Calculated properties

NbMoO6H (P21) / r2SCAN / electronic permittivity by r2SCAN 5.08
LiCaHg (Imm2), wavelength: 633, thickness: 10 / PBEsol / yellowness b* 7 / chroma C* 7 / share of sunlight that a flat surface absorbs 26 % / transmittance of daylight through a film 10 nm thick 50 % / width of the hyperbolic range of photon energy 0.00 eV / contrast of the reflectance between polarisations at 633 nm 5 points
TiPN3 (Cc) / r2SCAN / hydrostatic piezoelectric coefficient 3.4 pC/N / largest piezoelectric shear coefficient 11.2 pC/N / largest coupling of a shear thickness vibration 4.8 %
As2P2S (Cmcm) / r2SCAN / density 3.07 g/cm³ / cohesive energy 3.09 eV/atom
Rb2AgScCl6 (Fm-3m) / r²SCAN+rVV10 with independent particles and HSE06's gap, at long wavelengths / long-wave birefringence by independent particles 0.000 / long-wave refractive index by independent particles 1.76
BaSi2As2 (P42mc) / r2SCAN / net moment 0.00 μB per atom
CuAsTe (Pnma) / r²SCAN+rVV10 / volume 24.3 Å³ per atom
rock-salt CsH (Fm-3m) / QSGW with the vertex / band gap by QSGW with the vertex 4.56 eV / least direct gap by QSGW with the vertex 4.56 eV [experiment: band gap 4.4 eV (at zero pressure)]
lithium calcium nitride LiCa2N (P-3m1) / r2SCAN / energy above competing phases 29 meV/atom / states at Fermi level 0.34 per eV per atom
cesium magnesium hydride Cs3MgH5 (I4/mcm) / r²SCAN+rVV10 / energy of formation -0.35 eV per atom
CuAl2-type titanium dinitride / r2SCAN / density 5.10 g/cm³ / cohesive energy 5.66 eV/atom / states at Fermi level 0.13 per eV per atom
KLi3Nb4O12 (R3) / r²SCAN+rVV10 / density 4.70 g/cm³ / energy above competing phases 37 meV/atom / cohesive energy 6.15 eV/atom
cesium copper titanium selenide Cs2Cu2TiSe4 (P42/mcm) / r2SCAN / density 5.05 g/cm³ / energy above competing phases -54 meV/atom / cohesive energy 3.80 eV/atom
potassium tin antimonide KSnSb (P3m1) / r²SCAN+rVV10 / net moment 0.00 μB per atom
pyrite-type zinc diselenide / r²SCAN, with polar phonons by Feynman's polaron / mass of the electrons' large polaron 0.506 mₑ / mass of the holes' large polaron 0.533 mₑ
Be2BrF3 (P21) / r2SCAN / density 2.95 g/cm³ / energy above competing phases 13 meV/atom / cohesive energy 4.83 eV/atom